Compound	Space group	Functional	Calculated band gap [eV]
monoclinic WSr2Rb2O6	C2/m	r²SCAN	3.7
monoclinic ordered K0.5Na1.5AuSb	Pm	HSE	0.8
CuPuH2Cl8	P-1	r²SCAN+U+rVV10	1.1
tetragonal CdK3H5	I4/mcm	HSE	4.6
orthorhombic Pt5Ni3	Cmmm	HSE	0.0
monoclinic La6SiSe3S2	C2/m	HSE	0.0
Sn2TeSe2	R-3m	HSE	0.0
orthorhombic Sn8CuLa4	Pmm2	r²SCAN	0.0
triclinic CuP4S3Br	P-1	r²SCAN+rVV10	2.0
Pd4Pt	I4/m	r²SCAN	0.0
orthorhombic CrCs3F7	Pbam	HSE	2.6
rhombohedral Cs2SiO6H6	R-3	HSE	6.1
monoclinic Zn11AuCa	C2/m	r²SCAN	0.0
trigonal Cu2UP2	P-3m1	r²SCAN	0.0
trigonal Ta2CeK3O9	P-3m1	r²SCAN	0.0
triclinic Mo17O47	P1	r²SCAN+U	0.0
monoclinic Ga2In3Mg3	C2/m	r²SCAN	0.0
C6H11Cl3O2	P21	GW (G0W0 from r²SCAN)	9.2
tetragonal Tl2FrCl3	I4/mmm	HSE	4.0
rhombohedral TlNaS2	R-3m	HSE	1.5
orthorhombic Al2PdMg	Cmcm	r²SCAN	0.0
monoclinic Rb6IBr2Cl3	C2/m	r²SCAN+rVV10	4.4
monoclinic In3Ta4Sc2C3	C2/c	r²SCAN	0.0
rhombohedral Cu3AgSe3	R-3	HSE	0.0